Computed values

## tetragonal ZnCd2S3 (I-4m2, no. 119), +3% isotropic strain within the (001) plane
PET-OMat-S (machine-learned potential) results
cell volume per atom: 24.5 Å^3/atom

## trigonal CoMg2F6 (P-31c, no. 163)
PBE+U results
computed E_g sampled on the k-grid (possibly larger than the full-zone gap, set to 0 when less than 0.1 eV): 3.65 eV

## trigonal Sn6CuAg5 (P-3m1, no. 164), -0.5% isotropic strain within the (0001) plane
LDA (VWN) results
electronic density of states near the Fermi level (within about 0.4 eV): 0.335 states/eV per atom

## tetragonal strontium titanate (P4mm, no. 99)
PBEsol results
softest optical mode frequency at q = 0 (negative if unstable): -32.46 1/cm

## SrLaGaO4 (I4mm), +1.5% biaxial strain in the (110) plane
PBEsol results
E_strain: 4.630 meV atom⁻¹
average in-plane normal stress (+ tensile, − compressive): 3.972 GPa

## TiZr2Ta5Si4 (Cmm2), -3% uniaxial strain along [010]
r2SCAN results
cell volume per atom: 16.4 Å^3/atom

## PtNi3Al4 (P4/mmm)
revPBE results
DOS at E_F: 0.419 states/eV per atom

## CuAuSn8 (C222)
PBEsol results
remark: doubtful: it includes the strain energy of another functional's geometry
enthalpy of formation: -0.07 eV per atom